LAK gives half-Heusler CoTiSb (-2% isotropic strain within the (111) plane) an energy relative to the unstrained cell of 12.20 meV/atom and a mean in-plane stress, positive in tension of -5.705 GPa.

PBEsol predicts that β-Sn3N4 [P63/m] (+2% uniaxial strain along [0001]) has an energy relative to the unstrained cell of 4.225 meV/atom and a uniaxial stress, positive in tension of 4.134 GPa.

CHGNet 0.3.0 (machine-learned potential) predicts that B1 PbTe (uniaxial [001] strain of +2.4%, laterally clamped) has an energy relative to the unstrained cell of 2.618 meV/atom and a uniaxial stress, positive in tension of 0.906 GPa.

PBE predicts that the zinc hafnium tin oxide Zn2HfSnO6 [R3] (+0.8% isotropic strain within the (11-20) plane) has an energy relative to the unstrained cell of 1.272 meV/atom and a mean in-plane stress, positive in tension of 2.079 GPa.

SevenNet-0 (machine-learned potential) gives GaAl2P2As [Cm] (+3% biaxial strain in the (001) plane, other dimensions held) an energy relative to the unstrained cell of 20.65 meV/atom and a mean in-plane stress, positive in tension of 4.780 GPa.

PET-MAD-S 1.6 (machine-learned potential) predicts that Ru3Pt [P-6m2] (-1% biaxial strain in the (0001) plane) has an energy relative to the unstrained cell of 4.715 meV/atom and a mean in-plane stress, positive in tension of -5.564 GPa.

SevenNet-0 (machine-learned potential) predicts that Cs2LiMnC6N6 [Fm-3m] (-2% uniaxial strain along [110]) has an energy relative to the unstrained cell of 0.114 meV/atom and a uniaxial stress, positive in tension of -0.132 GPa.

PET-MAD-S 1.6 (machine-learned potential) gives the magnesium cadmium zinc sulfide MgCdZn2S4 [Pm] (+3% isotropic strain within the (001) plane) an energy relative to the unstrained cell of 13.33 meV/atom and a mean in-plane stress, positive in tension of 3.243 GPa.

MACE-MPA-0 (machine-learned potential) gives RbKAs2F12 [P-1] (+1.6% biaxial strain in the (001) plane) an energy relative to the unstrained cell of 0.636 meV/atom and a mean in-plane stress, positive in tension of 0.386 GPa.

SevenNet-0 (machine-learned potential) gives the hafnium tantalum vanadium nitride HfTaV4N6 [P3m1] (-2.4% (10-10) biaxial strain, out-of-plane dimension fixed) an energy relative to the unstrained cell of 20.87 meV/atom and a mean in-plane stress, positive in tension of -16.82 GPa.

PBE predicts that the niobium tungsten oxide Nb3WO8 [P2/m] (uniaxially strained by -3% along [010]) (remark: doubtful) has an energy relative to the unstrained cell of 9.730 meV/atom.

MACE-MPA-0 (machine-learned potential) predicts that CuPt-ordered GaP0.5As0.5 (uniaxially strained by +3% along [0001]) has an energy relative to the unstrained cell of 7.303 meV/atom and a uniaxial stress, positive in tension of 3.502 GPa.